First-principles data

formula; system; functional; remark; initial-state O 1s binding-energy shift (relative to its element's mean in the defect-free film) [eV]; initial-state O 1s binding-energy shift (relative to the same atom without the defect) [eV]
a-InGaZnO₄ (low density, 5.53 g/cc); "O atom (bonded to 3 In and 1 Zn; to 2 In and 1 Zn without the defect; 3.01 Å from the defect) at an O vacancy holding two H (charge 0; as two H on metals; the missing O was bonded to 1 In, 1 Ga and 1 Zn; nearest metals Zn at 2.6 Å, In at 2.6 Å, Ga at 2.7 Å, Zn at 2.9 Å and Zn at 3.2 Å)"; r2SCAN; "not checked against measurements; a learned potential made the glass; with the core hole its sign may differ"; -0.37; 0.21